We ran PBEsol on a Bi dopant on a Ge site (BiGe) in monoclinic CaGeP$_2$O$_8$ in #15 (substitution level 1/4) and found that its substitutional energy is 3.22 eV. When a Re dopant on a vanadium site ($\mathrm{Re_{V}}$) in scheelite-type ScVO$_4$ (substitution level 1/8) is calculated with HSE06 (remark: doubtful: two programs disagree under PBEsol), the substitutional energy is 4.35 eV. When Br substituting for S (next to 2 Cd and 2 Zn) in Mg2CdZn3S6 in Cm (1 in 12) is calculated with r2SCAN, the substitutional energy is 1.87 eV. We ran r2SCAN+D3(BJ) on a Hf dopant on a Nb site (HfNb) in orthorhombic La$_3$NbO$_7$ in #20 (substitution level 1/4) and found that its substitutional energy is 0.40 eV. We ran SevenNet-0 (machine-learned potential) on Hg substituting for In (next to 3 In and 6 La) in La3Co2In4 in P3 (1 in 12) (remark: doubtful: it relaxed to a cell whose proportions differ from the given one's by over 8%) and found that its substitutional energy is -0.14 eV. When a Ba dopant on a Mg site (BaMg) in cubic MgO$_2$ in #205 (substitution level 1/16) is calculated with PET-OMat-S (machine-learned potential), the substitutional energy is 1.72 eV. We ran HSE06 on a P dopant on a Se site (PSe) (next to 1 Ga and 3 Zn) in monoclinic AgZn$_2$GaSe$_4$ in #6 (substitution level 1/16) and found that its substitutional energy is 1.53 eV. We ran OFR2 on a Ga dopant on a Si site (GaSi) in orthorhombic MoIrSi in #62 (substitution level 1/8) (remark: doubtful: it includes the strain energy of another functional's geometry) and found that its substitutional energy is 1.29 eV. We ran r2SCAN+SOC on Bi substituting for Sb in PtSbSe in P213 (1 in 16) (remark: doubtful: it includes the strain energy of another functional's geometry) and found that its substitutional energy is 0.37 eV. We ran MACE-MPA-0 (machine-learned potential) on a Zn dopant on a Hg site (ZnHg) in rhombohedral ordered Cd$_{0.5}$Hg$_{0.5}$S in #160 (substitution level 1/7) and found that its substitutional energy is -1.28 eV. When Ti substituting for Hf in ScHfZr6 in Amm2 (1 in 4) is calculated with HSE06, the substitutional energy is 0.28 eV. When V substituting for Mo (next to 4 Mo and 4 Nb) in Nb2WMo4 in R3m (1 in 16) is calculated with BEEF-vdW (remark: doubtful: it includes the strain energy of another functional's geometry), the substitutional energy is 0.03 eV.